Compound  Case  Functional  Remark  E$_{ea}$ relative to the bulk conduction-band edge (mean of both sides) [eV]
isolated slab with 6 metal-atom layers built from bulk antipolar Pbca HfO$_2$ in the (100) orientation  Miller indices refer to a 10.0 × 5.2 × 5.0 Å cell, 1 O per 26 Å² cell on each surface replaced by 2 F each  HSE06 on r2SCAN+rVV10 geometries  not checked against measurements; the k-mesh can miss a band edge  3.97
free-standing ZrO$_2$ slab (parent phase: tetragonal P42/nmc, orientation: (101), cation layers: 4)  indices based on a 3.6 × 3.6 × 5.2 Å unit cell, bare surfaces  HSE06 on r2SCAN+rVV10 geometries  not checked against measurements; the k-mesh can miss a band edge  2.57